Computed values

Ni3 Pt1 in I4/mmm by PBEsol+SOC → density of states within about 0.2 eV of the Fermi energy 1.633 states/eV per atom, maximum spin magnetic moment on a single atom 0.671 Bohr magnetons, maximum absolute m_orb over all atomic sites 0.101 Bohr magnetons